- Pt3Sn (P63/mmc), (0001)-oriented surface, 6.9 Å thick film: DFT (PBEsol) DOS within ~0.2 eV of EF 1.009 states/eV per atom
- Ca3Pd2In3Ge (P-62m), (10-10)-oriented surface, 13.1 Å thick film: HSE06 hybrid DFT DOS within ~0.2 eV of EF 0.312 states/eV per atom
- TiAl (R-3m), (10-11) surface, 10.0 Å film: DFT-LDA DOS within ~0.2 eV of EF 0.998 states/eV per atom
- Sc4PdCu2Ga (R-3m), (10-10)-oriented surface, 6.6 Å thick film: HISS DOS within ~0.2 eV of EF 0.466 states/eV per atom
- Fe3N2 (Pnma), (001)-oriented surface, 16.5 Å thick film: DFT (PBEsol) DOS within ~0.2 eV of EF 0.794 states/eV per atom, spin polarisation in the vicinity of the Fermi level -28.86 %, maximum local spin moment 2.041 μB
- Sc3C (R-3m), (11-20) surface, 4.9 Å film: r2SCAN+rVV10 DOS within ~0.2 eV of EF 1.216 states/eV per atom
- Ca2CuFeO3S, (100) surface slab, thickness ≈ 8 Å: DFT (PBEsol) DOS within ~0.2 eV of EF 0.275 states/eV per atom, spin polarisation in the vicinity of the Fermi level -49.90 %, maximum local spin moment 3.493 μB
- ZnIr2Sn2 (P-3m1): DFT-LDA DOS within ~0.2 eV of EF 0.432 states/eV per atom
- Ba2AgSi, (11-20) film, about 9 Å thick (on the ordered crystal's own axes), with Cu for the outermost Ag: DFT (PBEsol) DOS within ~0.2 eV of EF 0.715 states/eV per atom, spin polarisation in the vicinity of the Fermi level 9.60 %, maximum local spin moment 0.015 μB
- NiAg8 (I4/mmm): r2SCAN meta-GGA DOS within ~0.2 eV of EF 0.316 states/eV per atom
- PdAg (P-6m2), (11-20)-oriented surface, 4.2 Å thick film: DFT (PBEsol) DOS within ~0.2 eV of EF 0.859 states/eV per atom
- ScAu2AgGa2 (P-3m1): SOGGA DOS within ~0.2 eV of EF 0.484 states/eV per atom
- Ba4AgIn (P4/mmm): HSE06 hybrid DFT DOS within ~0.2 eV of EF 1.026 states/eV per atom
- NbPd (P4/mmm), (101)-oriented surface, 6.9 Å thick film: SCAN+rVV10 (remark: doubtful) DOS within ~0.2 eV of EF 0.992 states/eV per atom
- Co2ZnSi (P4/mmm), (110)-oriented surface, 15.2 Å thick film: optPBE-vdW DOS within ~0.2 eV of EF 0.654 states/eV per atom
- Hf2Se3 (P21/m), (010)-oriented surface, 7.3 Å thick film: DFT (PBEsol) DOS within ~0.2 eV of EF 0.430 states/eV per atom
- Mg3AuAg2, (101) film, about 9 Å thick ({310} on the underlying cubic axes): r2SCAN meta-GGA DOS within ~0.2 eV of EF 0.344 states/eV per atom
- AuIn (Cmcm), (001)-oriented surface, 10.7 Å thick film: r2SCAN meta-GGA DOS within ~0.2 eV of EF 0.368 states/eV per atom
- CaPuO4 (R-3m): DFT (PBEsol) (remark: doubtful) DOS within ~0.2 eV of EF 0.855 states/eV per atom, spin polarisation in the vicinity of the Fermi level 100 %
- NiAgIn2 (Imm2), (010)-oriented surface, 8.6 Å thick film: DFT (PBEsol) (remark: doubtful: the cells may differ in a second way, such as a distortion that only some of them made, so their differences needn't come from the stated change) DOS within ~0.2 eV of EF 0.499 states/eV per atom
- NpOI (P4/nmm), nanosheet, 3 monolayers: rVV10 (remark: doubtful) DOS within ~0.2 eV of EF 1.280 states/eV per atom, spin polarisation in the vicinity of the Fermi level 100 %
- Sc5PtAu4 (P4/mmm), (110)-oriented surface, 9.4 Å thick film: r2SCAN meta-GGA (remark: doubtful) DOS within ~0.2 eV of EF 0.753 states/eV per atom
- SmMnSi (P4/nmm), (100)-oriented surface, 3.9 Å thick film: PBEsol+SOC DOS within ~0.2 eV of EF 3.679 states/eV per atom, maximum local spin moment 5.512 μB, maximum absolute site-resolved orbital moment m_orb 1.883 μB
- Ba2N2F (C2/c), (010)-oriented surface, 6.2 Å thick film: DFT (PBEsol) DOS within ~0.2 eV of EF 0.612 states/eV per atom
- ScIrGa2 (Cmcm), (110)-oriented surface, 3.8 Å thick film: r2SCAN meta-GGA (remark: doubtful) DOS within ~0.2 eV of EF 0.481 states/eV per atom
- ScPdIn2, (001) surface slab, thickness t ≈ 11 Å (ordered-cell indices), Sn substitution at the outermost In sites: DFT (PBEsol) DOS within ~0.2 eV of EF 0.810 states/eV per atom
- HfZrCSb (P-3m1), (11-20) surface, 5.1 Å film: r2SCAN meta-GGA DOS within ~0.2 eV of EF 0.459 states/eV per atom
- TiFePt2 (I4/mmm): r2SCAN meta-GGA DOS within ~0.2 eV of EF 0.509 states/eV per atom, average band velocity magnitude at EF 4.697 10⁵ m/s, spin polarisation in the vicinity of the Fermi level -21.05 %, maximum local spin moment 3.048 μB
- Sr3Mg2Al4 (C2/m), (010)-oriented surface, 7.2 Å thick film: optB88-vdW DOS within ~0.2 eV of EF 0.611 states/eV per atom
- ScRh2Si (I4/mmm), (100)-oriented surface, 8.2 Å thick film: r2SCAN+SOC DOS within ~0.2 eV of EF 0.419 states/eV per atom
- BaRuZnP (P4/nmm), (100)-oriented surface, 7.9 Å thick film: r2SCAN+SOC DOS within ~0.2 eV of EF 0.539 states/eV per atom
- LaNiGa (P63/mmc): MS0 DOS within ~0.2 eV of EF 0.923 states/eV per atom